- galena (PbS) (Fm$\bar{3}$m, cubic), niobium substituting for lead, with the pure elements as reservoirs: r2SCAN+rVV10 with HSE06 band edges (remark: not checked against measurements) defect formation energy with E$_{F}$ halfway between the VBM and CBM -0.64 eV, most stable charge state with the Fermi level at midgap 3 e
- alpha-quartz SiO$_{2}$, pair made of gallium substituting for silicon and sulfur substituting for oxygen, charge 0, spin 1/2, about C1 symmetry, nucleus: O with 2 Si at 1.62 Å, 3.35 Å from the atom with the most spin: DD-PBE0 on HSE06 geometries ¹⁷O Fermi contact term -4.99 MHz, axial component of the ¹⁷O hyperfine tensor, (A∥ − A$_{iso}$)/2 -1.37 MHz, ¹⁷O quadrupole coupling constant -5.42 MHz, site spin magnetisation (Voronoi-cell integration) 0.011 electrons
- In$_{2}$O$_{3}$ (amorphous), In atom (bonded to 6 O at 2.11 to 2.27 Å), defect-free, quenched sample 5: r2SCAN with semicore states (remark: such values missed their lab check, which had only other elements; a learned potential made the glass) ¹¹⁵In nuclear quadrupole coupling constant (C_Q) -150 MHz
- an adlayer of atomic Si on Al/Cu-terminated θ-CuAl2(101), 1.41 nm² cell: optB88-vdW//rev-vdW-DF2 (remark: not checked against measurements; lies above a mixture of thinner and denser layers in rev-vdW-DF2) mean energy of formation per adsorbate from SiH$_{4}$(g) and H$_{2}$(g) at 10.7 per nm² 0.08 eV
- migration of Co atoms through the bulk copper lattice: RPBE+D4 (remark: the same calculation in r2SCAN missed its lab check) energy penalty for substitutional occupancy by Co relative to its most stable state there 0.00 eV, relative energy of the substitutional Co–vacancy pair on Cu sites, referenced to the most stable Co state there 1.70 eV
- a single Re adatom on Al(111): transition-state theory on RPBE (remark: the same calculation in r2SCAN+rVV10 missed its lab check on barriers; the adatom is metastable, as it's lower once it enters or rearranges the surface; functionals disagree on its spin; the prefactor is assumed, and may be tenfold off) exchange rate per path with a surface atom at 25 °C 1.9e+11 s⁻¹
- amorphous GaZnO_x (Ga/Zn = 1/2), Zn atom (bonded to 4 O; 3.47 Å from the defect) at interstitial H (charge -1; as a hydroxyl; nearest metals Ga at 2.3 Å, Ga at 2.5 Å, Ga at 2.5 Å, Zn at 3.0 Å and Zn at 3.5 Å): HSE06 on r2SCAN geometries (remark: such values missed their lab check; a learned potential made the glass; metals trap two of the electrons, and in HSE06 such forms are almost never as stable as charge +1) ⁶⁷Zn NMR quadrupolar coupling parameter C_Q 35.6 MHz
- aqueous cleavage of the Si-Ge bond of Si(OH)2-Ge on an edge of a ten-atom cage cut from silicon and capped with H, as on a (100) face, with Si elsewhere (a cluster model of SiGe) by F⁻, 3 further explicit waters, etchant at 1 mol/L, associative path: ωB97M-V/SMD//B3LYP-D4 (remark: this method missed its lab check; ωB97M-V's barriers for Ge and SiGe are far above those from measured etch rates) gas-phase electronic contribution to the activation free energy at 25 °C -161.1 kJ/mol, solvation contribution to the Gibbs free energy of activation (implicit solvent, 25 °C) 119.2 kJ/mol, ΔZPE‡ at 25 °C 14.0 kJ/mol, ΔH$_{therm}$ contribution to ΔG‡(25 °C) -4.3 kJ/mol, entropy correction (-TΔS) to the Gibbs activation energy at 25 °C 66.2 kJ/mol
- gaseous MoCl5(thf)⁻, triplet, anion of: pentachloro(tetrahydrofuran)molybdenum: B2GP-PLYP-D3(BJ)//ωB97X-D3(BJ) (remark: the singlet is spin-contaminated, so the true gap is probably about twice this) singlet–triplet electronic energy gap (E$_{S}$ − E$_{T}$) 0.37 eV
- bare ($\bar{1}$11) surface of monoclinic ZrO$_{2}$, ligand transfer O* + SiF4 → O-SiF3* + F*, which hands F to a top Zr atom (originally bonded to 6 O), 1.33 nm² cell: ωB97M-V//r2SCAN+rVV10 (remark: not checked against measurements; a higher saddle may lie on the way; the saddle covers only a later part of the step; the saddle covers only part of the step) activation energy of the reverse reaction 0.24 eV
- rutile TiO$_{2}$ (P4$_{2}$/mnm, tetragonal), ruthenium substituting for titanium, charge +2, spin 1, about C2 symmetry, nucleus: Ti with 6 O at 1.89 to 2.13 Å, 3.66 Å from the atom with the most spin, mean of 2 alike: DD-PBE0 on HSE06 geometries (remark: not checked against measurements; the sign means little, as η is near 1) C$_{Q}$(⁴⁷Ti) 24.1 MHz
- clean germanium (001) surface with a 2×1 reconstruction, reaction SiHCl3(g) → SiCl3* + H* (dissociative adsorption; SiCl3 goes to the Sn atom and H to the Ge atom) at the two atoms of one dimer (bare Ge and bare Sn), 2.56 nm² cell: rev-vdW-DF2//r2SCAN+rVV10 (remark: not checked against measurements) adsorption energy before reaction (negative if bound) -0.39 eV, overall reaction energy, from the separated reactants to the product -1.07 eV
- zinc-blende GaAs (F-43m), As on Ga's site next to Zn on Ga's site, charge +1, atom: As with 4 As at 2.47 to 2.49 Å, part of the defect: r2SCAN ΔSCF (remark: such values missed their lab check; one k-point can split like atoms by about 0.3 eV) As 3d initial-state CLS vs. defect-free bulk 2.39 eV
- single Pt adatom on clean Ge(100)-p(2×2) with buckled dimers: rev-vdW-DF2 (remark: the same calculation in r2SCAN+rVV10 missed its lab check on barriers; the adatom is metastable, as it's lower once it enters or rearranges the surface; it may sink or react before it hops) lowest hopping diffusion barrier 0.422 eV, hopping diffusion barrier along the second easiest direction 0.575 eV
- atomic H adsorbed on Ru(10-15) precovered with 1.2 cymene per nm², 1.69 nm² cell, cymene: p-cymene: rev-vdW-DF2 (remark: this method missed its lab check on clean surfaces) formation energy with H$_{2}$(g) as the reference state -0.93 eV
- H$_{3}$O⁺-assisted cleavage of the Si–N bond by HF in water for the Si(NH$_{2}$)$_{3}$-N(CH$_{3}$)SiH$_{3}$ cluster model of SiCN, 3 further explicit waters, etchant at 1 mol/L, its parts already together, associative path: ωB97M-V/SMD//B3LYP-D4 (remark: this method missed its lab check) electronic energy change from the separated reactants to the first intermediate (adduct) -136.9 kJ/mol, ΔE(TS2, 2 H transfers) relative to separated reactants -129.7 kJ/mol, electronic energy of the adduct (third intermediate) referenced to the infinitely separated reactants -189.4 kJ/mol
- tetragonal SrTiO$_{3}$ (I4/mcm, tetragonal), osmium substituting for titanium, charge +1, spin 3/2, about C1 symmetry, nucleus: O with 1 Os at 1.93 Å, 1 Ti at 2.05 Å and 2 Sr at 2.66 to 2.76 Å, 1.93 Å from the atom with the most spin, mean of 2 alike: r2SCAN on HSE06 geometries (remark: some of the distortion may be the host's own; in a test radical the isotropic part was over 25% off the all-electron value) ¹⁷O Fermi contact term -6.29 MHz, axial component of the ¹⁷O hyperfine tensor, (A∥ − A$_{iso}$)/2 4.02 MHz
- interstitial-type O defect near the boundary of non-crystalline Al$_{2}$O$_{3}$ on non-crystalline InGa$_{3}$Zn$_{2}$O$_{8}$, 0.2 Å into the amorphous Al2O3 from interface 1, bonded to 1 Ga + 1 O at charge +1, bonded to 2 Ga + 1 Zn at charge -2, Fermi level at the VBM of amorphous InGa3Zn2O8, against O2 molecules: HSE06 hybrid DFT (remark: one site in one model; its depth differs with its charge; not checked against measurements) E$_{form}$(q = -1) 3.27 eV, E$_{form}$(q = -2) 5.12 eV
- H-passivated Si(100)-2×1 surface made up of H–Si–Si–H dimers, band of the antisymmetric Ir-O stretch of O bonded to C and Ir (mixed with the C-C stretch of CH3 bonded to C; one mode per cell) at the reacting site after the step Si-H* + Ir(acac)3 → Si-Ir(acac)2* + Hacac, 1.2 nm² cell: r2SCAN+rVV10 (remark: the product may have lower forms) mean bond distance of the stretching bonds 2.006 angstrom, axial component of the bond's Cartesian interatomic force constant 11.3 eV/Å², relative weight of the specified vibration in the band 47 %
- amorphous indium gallium zinc oxide with an atomic ratio of In:Ga:Zn = 2:3:1, O atom (neighbours In at 2.08 Å (which has 6 O), In at 2.16 Å (6 O), In at 2.18 Å (6 O)), defect-free, quenched sample 1, 1 eV broadening, energy scale calibrated to ZnO's measured peak: r2SCAN with half a core hole (remark: not checked against measurements; a learned potential made the glass) O K-edge XAS peak cross-section (1st of 2 peaks) 0.97 Mb, O K-edge XAS intensity at the top of peak 2 of 2 (as a cross section) 0.90 Mb
- S-adsorbed Ag(111) (θ = 1.2 S/nm², initially adsorbate-free surface), 0.86 nm² cell: r2SCAN+rVV10 number of cleaved back bonds in the supercell 0
- MgAl$_{2}$O$_{4}$ spinel, iridium substituting for magnesium: r2SCAN meta-GGA nearest-neighbour Ir–O distance, charge state +3 1.86 angstrom, distance of the Ir atom from the lattice site, charge +3 0.10 angstrom, nearest-neighbour Ir–O distance, charge state +2 1.93 angstrom, distance of the Ir atom from the lattice site, charge +2 0.17 angstrom, nearest-neighbour Ir–O distance, charge state +1 1.96 angstrom, distance of the Ir atom from the lattice site, charge +1 0.17 angstrom
- SiCl$_{2}$* → SiCl* + Cl* on O-precovered, Si-terminated CoSi$_{2}$(111) (10.8 O/nm²), 1.12 nm² cell: harmonic transition-state theory on optB88-vdW//rev-vdW-DF2 (remark: the same calculation in rev-vdW-DF2 missed its lab check on clean surfaces' barriers; the surface itself rearranges; the layer rearranges into a lower form than its reference; an adsorbed state may be short-lived; the layer has a lower arrangement that the search missed; may include a further rebuilding of the surface; only an estimate, as no saddle converged; may be too fast, as any rise to the separated fragments isn't counted) log₁₀(k_−1/s⁻¹), reverse step, per site with θ = 1 for each reacting adsorbate, T = 300 °C 2.7
- ScAl (Pm$\bar{3}$m, cubic): RPBE on rescaled r2SCAN geometries (remark: not checked against measurements) bulk ballistic conductance per unit area along [10$\bar{1}$] at 300 K 0.388 ×10¹⁵ S/m²